Calculated properties

| formula | system | functional | carbon-13 contact hyperfine coupling [MHz] | ¹³C anisotropic hyperfine parameter b (A∥ = a + 2b) [MHz] | spin density integrated over the atom's Voronoi cell [electrons] | s-orbital spin population in the atom's PAW sphere [electrons] | PAW-sphere p spin population of the atom [electrons] |
|---|---|---|---|---|---|---|---|
| 4H-carborundum | carbon divacancy, 4H polytype, charge -1, spin 1/2, on the quasi-cubic site of C and the quasi-cubic site of C, about C1 symmetry, nucleus: C with 4 Si at 1.86 to 1.89 Å, 4.79 Å from the atom with the most spin | HSE | 22.0 | 2.65 | 0.030 | 0.003 | 0.013 |